First-principles data

* HfO2 (Pca21), Mg on Hf's site next to Mg on Hf's site, charge -1, spin 1/2, about C1 symmetry, nucleus: Mg with 6 O at 2.05 to 2.30 Å, part of the defect, 3.19 Å from the atom with the most spin: hybrid DFT (HSE06) (remark: this charge is never the stable one; the electron may be partly the host's own; the isotropic part lacks core polarization) isotropic hyperfine constant a(²⁵Mg) -0.99 MHz, axial component b of the ²⁵Mg hyperfine tensor (A<sub>∥</sub> = A<sub>iso</sub> + 2b) -0.53 MHz
* periclase (magnesium monoxide), Li<sub>Mg</sub>-N<sub>O</sub> associate, charge +3, spin 1/2, about Cs symmetry, nucleus: Mg with 5 O at 1.95 to 2.14 Å and 1 N at 2.34 Å, 2.34 Å from the atom with the most spin, mean of 2 alike: DD-PBE0 on HSE06 geometries (remark: the isotropic part lacks core polarization) isotropic hyperfine constant a(²⁵Mg) 1.84 MHz, axial component b of the ²⁵Mg hyperfine tensor (A<sub>∥</sub> = A<sub>iso</sub> + 2b) 0.17 MHz
* h-boron nitride (P6<sub>3</sub>/mmc, No. 194), Mg<sub>B</sub>-O<sub>N</sub> associate, at the measured lattice, charge +1, spin 1/2, about Cs symmetry, nucleus: Mg with 1 O at 1.95 Å and 3 N at 1.95 to 2.12 Å, part of the defect, 1.95 Å from the atom with the most spin: DD-PBE0 on HSE06 geometries (remark: the isotropic part lacks core polarization) isotropic hyperfine constant a(²⁵Mg) 10.6 MHz, axial component b of the ²⁵Mg hyperfine tensor (A<sub>∥</sub> = A<sub>iso</sub> + 2b) -0.66 MHz